Calculations on Pd_4 cluster supported on a MoS2 monolayer (lowest-energy geometry found, no chemical reaction with the support) with rev-vdW-DF2 (remark: the same calculation in r2SCAN+rVV10 missed its lab check) yield a −E_form per atom of the adsorbed cluster, relative to isolated adatoms (positive = stable) of 0.21 eV, an adatom detachment energy (one atom, final state an isolated adatom) of 0.35 eV, an energy per atom above the bulk-metal reference of 1.48 eV, an E_b/n relative to isolated gas-phase atoms (positive = bound) of 2.55 eV and a ΔE of fission into supported clusters of size 2 and 2 of 0.59 eV.

Calculations on a 2-atom Mo nucleus on low-cristobalite SiO2(101) covered with 4.9 NH2 per nm² (lowest-energy geometry found, no chemical reaction with the support) with r2SCAN+rVV10 (remark: this method missed its lab check; may include a change of the surface itself; the surface is metastable, as it has a lower form) yield a −E_form per atom of the adsorbed cluster, relative to isolated adatoms (positive = stable) of 1.42 eV, an adatom detachment energy (one atom, final state an isolated adatom) of 2.84 eV, an energy per atom above the bulk-metal reference of 4.04 eV and an E_b/n relative to isolated gas-phase atoms (positive = bound) of 1.95 eV.

Calculations on a 6-atom Ru cluster on θ-TaN(0001), with a full layer of NH in the places of the next N (lowest form found, unreacted with the surface) with r2SCAN+rVV10 (remark: this method missed its lab check; rests on an intact structure that is metastable against reacting with the surface; the program warned about an electronic state; the slab's magnetism may be an artefact; an idealized termination) yield a −E_form per atom of the adsorbed cluster, relative to isolated adatoms (positive = stable) of 1.32 eV, an energy per atom above the bulk-metal reference of 2.83 eV, an E_b/n relative to isolated gas-phase atoms (positive = bound) of 3.84 eV and a ΔE of fission into supported clusters of size 4 and 2 of 3.48 eV.

With r2SCAN+rVV10, we obtain for a 3-atom Ir cluster on CH3-terminated Si(111), with one CH3 per top-layer Si atom (lowest-energy geometry found, no chemical reaction with the support) (remark: this method missed its lab check; may include a change of the surface itself; an atom lies within the surface; includes the cost of raising sunken adatoms to the surface; rests on an intact structure that is metastable against reacting with the surface) a −E_form per atom of the adsorbed cluster, relative to isolated adatoms (positive = stable) of -0.51 eV and an adatom detachment energy (one atom, final state an isolated adatom) of 0.92 eV.

Calculations on a 5-atom Cu cluster on Ru(0001) (lowest form found, unreacted with the surface) with PBEsol (remark: the same calculation in r2SCAN+rVV10 missed its lab check) yield a −E_form per atom of the adsorbed cluster, relative to isolated adatoms (positive = stable) of 0.29 eV, an adatom detachment energy (one atom, final state an isolated adatom) of 0.46 eV, an energy per atom above the bulk-metal reference of 0.17 eV, an E_b/n relative to isolated gas-phase atoms (positive = bound) of 3.91 eV and a ΔE of fission into supported clusters of size 3 and 2 of 0.62 eV.

Calculations on Ir5 cluster on Cu(100) (lowest-energy geometry found, no chemical reaction with the support) with RPBE (remark: the same calculation in r2SCAN+rVV10 missed its lab check; a larger cell may hold a lower, longer shape) yield a −E_form per atom of the adsorbed cluster, relative to isolated adatoms (positive = stable) of 0.89 eV, an adatom detachment energy (one atom, final state an isolated adatom) of 1.03 eV, an energy per atom above the bulk-metal reference of 1.34 eV and an E_b/n relative to isolated gas-phase atoms (positive = bound) of 5.19 eV.

With r2SCAN+rVV10, we obtain for a cluster of 6 Mo atoms on the bare (010) surface of α-MoO3 (lowest-energy geometry found, no chemical reaction with the support) (remark: this method missed its lab check; an atom lies within the surface; a larger cell may hold a lower, longer shape) a −E_form per atom of the adsorbed cluster, relative to isolated adatoms (positive = stable) of 0.03 eV, an adatom detachment energy (one atom, final state an isolated adatom) of -0.39 eV, an energy per atom above the bulk-metal reference of 1.14 eV, an E_b/n relative to isolated gas-phase atoms (positive = bound) of 4.85 eV, a ΔE of fission into supported clusters of size 4 and 2 of -1.15 eV and a ΔE of fission into supported clusters of size 3 and 3 of -1.44 eV.

Calculations on a 2-atom Pd cluster on the bare m-HfO2(-111) surface (lowest-energy geometry found, no chemical reaction with the support) with r2SCAN+rVV10 (remark: this method missed its lab check) yield a −E_form per atom of the adsorbed cluster, relative to isolated adatoms (positive = stable) of 0.17 eV, an adatom detachment energy (one atom, final state an isolated adatom) of 0.34 eV and an E_b/n relative to isolated gas-phase atoms (positive = bound) of 2.55 eV.

With r2SCAN+rVV10, we obtain for a 3-atom Mg cluster on W(110) (lowest form found, unreacted with the surface) (remark: this method missed its lab check; a much lower form may have been missed) a −E_form per atom of the adsorbed cluster, relative to isolated adatoms (positive = stable) of 0.04 eV, an adatom detachment energy (one atom, final state an isolated adatom) of 0.09 eV, an energy per atom above the bulk-metal reference of -0.65 eV and an E_b/n relative to isolated gas-phase atoms (positive = bound) of 2.47 eV.

Calculations on 4-atom Au nanocluster on adsorbate-free beta-Mo2N(001) (lowest-energy geometry found, no chemical reaction with the support) with RPBE (remark: the same calculation in r2SCAN+rVV10 missed its lab check) yield a −E_form per atom of the adsorbed cluster, relative to isolated adatoms (positive = stable) of -0.15 eV, an energy per atom above the bulk-metal reference of -0.30 eV, an E_b/n relative to isolated gas-phase atoms (positive = bound) of 2.76 eV and a ΔE of fission into supported clusters of size 2 and 2 of 1.78 eV.

Calculations on Ir_4 cluster supported on a WSe2 monolayer (lowest-energy geometry found, no chemical reaction with the support) with HSE06+D3(BJ)//r2SCAN+rVV10 (remark: the same calculation in r2SCAN+rVV10 missed its lab check) yield a −E_form per atom of the adsorbed cluster, relative to isolated adatoms (positive = stable) of 1.33 eV and an E_b/n relative to isolated gas-phase atoms (positive = bound) of 3.88 eV.

With r2SCAN+rVV10, we obtain for W6 cluster on Pt(111) (lowest-energy geometry found, no chemical reaction with the support) (remark: this method missed its lab check; rests on an intact structure that is metastable against reacting with the surface; the program warned about an electronic state) a −E_form per atom of the adsorbed cluster, relative to isolated adatoms (positive = stable) of 0.47 eV, an adatom detachment energy (one atom, final state an isolated adatom) of 0.67 eV, an energy per atom above the bulk-metal reference of 1.51 eV, an E_b/n relative to isolated gas-phase atoms (positive = bound) of 6.84 eV, a ΔE of fission into supported clusters of size 4 and 2 of 1.43 eV and a ΔE of fission into supported clusters of size 3 and 3 of 0.94 eV.